First-principles data

At the HSE06 level, a (10-10) film of Ag5Al (about 9 Å thick ({11-20} on the underlying hexagonal axes), with Cu for the outermost Ag) (remark: doubtful) shows a DOS near E_F (about ±0.2 eV) of 0.207 states/eV per atom. At the r2SCAN level, Fe5PtPdNi3 [P4mm] shows a DOS near E_F (about ±0.2 eV) of 0.631 states/eV per atom, a spin polarisation near the Fermi level of -54.21 % and a maximum local spin moment of 3.079 μ_B. According to HSE06, Mg3Y3IrPt2(10-10) [P-62m] (t_film = 12.6 Å) has a DOS near E_F (about ±0.2 eV) of 0.501 states/eV per atom. At the HSE06 level, Sr4ZnIn3(1 1 0) [P4/mmm] (t_film = 8.3 Å) (remark: doubtful) shows a DOS near E_F (about ±0.2 eV) of 0.689 states/eV per atom. At the r2SCAN level, LiYbPb(11-20) [P-6m2] (t_film = 4.8 Å) (remark: doubtful) shows a DOS near E_F (about ±0.2 eV) of 3.869 states/eV per atom. According to PBEsol, CuPtSb [F-43m] has a DOS near E_F (about ±0.2 eV) of 0.460 states/eV per atom, a mean Fermi speed of 8.784 10⁵ m/s, an isotropic shear modulus μ (Hill approximation) of 5.40 GPa, an E_Hill of 16.00 GPa, an elastic stiffness coefficient c11 of 138.6 GPa and an elastic stiffness coefficient c12 of 135.2 GPa. According to HSE06, MgNi2Al(1 1 0) [P4/mmm] (t_film = 8.1 Å) has a DOS near E_F (about ±0.2 eV) of 0.433 states/eV per atom. According to LDA, Co2PdNi2(10-11) [R-3m] (t_film = 8.8 Å) has a DOS near E_F (about ±0.2 eV) of 1.447 states/eV per atom, a spin polarisation near the Fermi level of -69.16 % and a maximum local spin moment of 1.821 μ_B. According to HSE06, MnFeAl2(1 0 0) [I-4m2] (t_film = 7.2 Å) has a DOS near E_F (about ±0.2 eV) of 0.262 states/eV per atom, a spin polarisation near the Fermi level of 22.40 % and a maximum local spin moment of 4.016 μ_B. At the PBEsol level, Rh2Pt5(0 0 1) [C2/m] (t_film = 6.1 Å) shows a DOS near E_F (about ±0.2 eV) of 1.837 states/eV per atom. At the LDA level, RuCo2Ag(11-20) [P3m1] (t_film = 7.9 Å) shows a DOS near E_F (about ±0.2 eV) of 1.287 states/eV per atom, a spin polarisation near the Fermi level of -23.57 % and a maximum local spin moment of 1.843 μ_B. According to PBEsol, the (100) surface of TaSiP [P4/nmm] (6.8 Å film) has a DOS near E_F (about ±0.2 eV) of 0.481 states/eV per atom. At the r2SCAN+D3(BJ)+SOC level, Sc3Ir2Cu(1 1 0) [P4/mmm] (t_film = 4.4 Å) (remark: doubtful) shows a DOS near E_F (about ±0.2 eV) of 0.693 states/eV per atom. According to PBEsol, the (101) surface of Ti2Rh4Ni2B [I4/mmm] (13.2 Å film) has a DOS near E_F (about ±0.2 eV) of 0.855 states/eV per atom. According to PBEsol, Pd5Sn [C2/m] has a DOS near E_F (about ±0.2 eV) of 0.730 states/eV per atom, an isotropic shear modulus μ (Hill approximation) of 48.88 GPa, an E_Hill of 135.0 GPa, a Voigt-Reuss-Hill Poisson ratio ν_VRH of 0.381, an isotropic aggregate V_P of 4.639 km/s and a polycrystalline shear wave velocity of 2.036 km/s. At the PBEsol level, SrCuGaN(1 0 0) [P4/nmm] (t_film = 7.5 Å) (remark: doubtful) shows a DOS near E_F (about ±0.2 eV) of 0.271 states/eV per atom.